DFT results

Compound	Space group	System	Functional	Remark	Result
CrMn2Ga	Fm-3m, #225	neutral manganese-on-chromium antisite defect (Mn_Cr), cell size N_atoms = 32	DFT-PBEsol	doubtful: the run may have ended in a false, metastable or unconverged electronic or spin state	density of states within about 0.4 eV of the Fermi energy 0.929 states/eV per atom; degree of spin polarisation around EF -50.08 %; net magnetic moment of the simulation cell (spin only) 10.82 Bohr magnetons; largest single-site spin moment (m_max) 1.527 Bohr magnetons
Ge7C	Pmm2, #25	-	GFN1-xTB (tight binding)	-	density of states within about 0.4 eV of the Fermi energy 0.081 states/eV per atom
MgScZr2C	P4/mmm, #123	manganese dopant on a magnesium site (Mn_Mg), 1 out of 8	DFT-HSE06	-	density of states within about 0.4 eV of the Fermi energy 0.410 states/eV per atom; degree of spin polarisation around EF -2.80 %; net magnetic moment of the simulation cell (spin only) 3.799 Bohr magnetons; largest single-site spin moment (m_max) 4.679 Bohr magnetons
Mo6PtNi	P4/mmm, #123	rhenium dopant on a molybdenum site (Re_Mo) (next to 8 Mo and 4 Ni), 1 out of 24	r²SCAN+SOC	-	density of states within about 0.4 eV of the Fermi energy 0.815 states/eV per atom
ZrCoC	P-62m, #189	neutral cobalt vacancy defect (Vac_Co), cell size N_atoms = 27	DFT-r2SCAN	-	density of states within about 0.4 eV of the Fermi energy 0.265 states/eV per atom; degree of spin polarisation around EF -2.60 %; net magnetic moment of the simulation cell (spin only) 9.07 Bohr magnetons; largest single-site spin moment (m_max) 1.345 Bohr magnetons
NiAu3	I4/mmm, #139	palladium dopant on a gold site (Pd_Au) (site 3 of 3), x_Pd = 16.7%	DFT-HSE06	-	density of states within about 0.4 eV of the Fermi energy 0.516 states/eV per atom
Sc4AuGa3	P4/mmm, #123	neutral gold-on-gallium antisite defect (Au_Ga) (site 1 of 2), cell size N_atoms = 32	DFT-PBEsol	-	density of states within about 0.4 eV of the Fermi energy 0.692 states/eV per atom
LaIrSiN	P4/nmm, #129	aluminum dopant on a silicon site (Al_Si), 1 out of 8	AM05	-	density of states within about 0.4 eV of the Fermi energy 0.342 states/eV per atom
CoCu6Al3	P3m1, #156	-	HSEsol	-	density of states within about 0.4 eV of the Fermi energy 0.241 states/eV per atom; degree of spin polarisation around EF -8.50 %; largest single-site spin moment (m_max) 1.720 Bohr magnetons
Mn2Zn5Ga	Pbam, #55	-	HISS	-	density of states within about 0.4 eV of the Fermi energy 0.286 states/eV per atom; degree of spin polarisation around EF -33.93 %; largest single-site spin moment (m_max) 3.956 Bohr magnetons
GaAl5	P-3m1, #164	germanium dopant on a gallium site (Ge_Ga), 1 out of 4	PBEsol+D3(BJ)	-	density of states within about 0.4 eV of the Fermi energy 0.408 states/eV per atom
BaPtN	P42/mmc, #131	neutral platinum vacancy defect (Vac_Pt), cell size N_atoms = 24	DFT-r2SCAN	-	density of states within about 0.4 eV of the Fermi energy 0.438 states/eV per atom
In5Al	Fmmm, #69	germanium dopant on an aluminum site (Ge_Al), 1 out of 4	HSEsol	-	density of states within about 0.4 eV of the Fermi energy 0.382 states/eV per atom
TaSiGe	P3112, #151	-	DFT-r2SCAN	-	density of states within about 0.4 eV of the Fermi energy 0.286 states/eV per atom; modulus of rigidity (Hill average) 134.6 GPa; polycrystalline Young's modulus (Hill) 322.8 GPa; ΔH_mix relative to TaSi2 (P6422) and TaGe2 (P6422) 26.21 meV atom⁻¹; isotropic Poisson ratio (VRH) 0.199; polycrystalline P-wave velocity 5.911 km/s
Y6Pd4MgGa	I4/mmm, #139	-	DFT-PBEsol	-	density of states within about 0.4 eV of the Fermi energy 0.691 states/eV per atom; maximum phonon frequency at Γ (simulation cell) 247.5 cm^-1; ΔH_mix relative to Y3Pd2Mg (P4/mmm) and Y3Pd2Ga (P4/mmm) 1.663 meV atom⁻¹
Zr2WMoC4	P2/m, #10	-	r²SCAN+SOC	-	density of states within about 0.4 eV of the Fermi energy 0.297 states/eV per atom
zirconium triselenide	-	antimony dopant on a selenium site (Sb_Se) (3-fold site) in a sheet, x_Sb = 8.33%	DFT-r2SCAN	doubtful: the cells may differ in a second way, such as a distortion that only some of them made, so their differences needn't come from the stated change	density of states within about 0.4 eV of the Fermi energy 0.219 states/eV per atom
Ir6Zn5Ge	Cmmm, #65	neutral germanium-on-zinc antisite defect (Ge_Zn) (site 3 of 3), cell size N_atoms = 36	DFT-HSE06	-	density of states within about 0.4 eV of the Fermi energy 0.208 states/eV per atom
Ca4Ag3Ge	R-3m, #166	bismuth dopant on a germanium site (Bi_Ge), 1 out of 4	DFT-HSE06	-	density of states within about 0.4 eV of the Fermi energy 0.388 states/eV per atom
YIr4Ga6	I-42m, #121	-	MS0	-	density of states within about 0.4 eV of the Fermi energy 0.529 states/eV per atom
CoPt3Cu4	C2, #5	-	DFT-r2SCAN	-	density of states within about 0.4 eV of the Fermi energy 0.560 states/eV per atom; degree of spin polarisation around EF -31.50 %; largest single-site spin moment (m_max) 2.115 Bohr magnetons
Pd5Sn	Cmmm	neutral Pd vacancy (site 3 of 3), 36-atom cell	DFT-PBEsol	-	density of states within about 0.4 eV of the Fermi energy 0.743 states/eV per atom
ZrTi2TaGe2	P4mm	neutral Ta vacancy, 24-atom cell	DFT-r2SCAN	-	density of states within about 0.4 eV of the Fermi energy 0.748 states/eV per atom
ordered Sn0.25Si0.25Ge0.5	R3m, #160	gallium dopant on a tin site (Ga_Sn) (site 2 of 2), 1 out of 8	DFT-PBEsol	-	density of states within about 0.4 eV of the Fermi energy 0.118 states/eV per atom